formula, functional, remark, work of separation [J/m²]
"trigonal BaMg₂P₂(101̄1) covered by fcc Au(111), lattice match 4", r2SCAN+rVV10, this method failed a lab check: work of separation, 1.22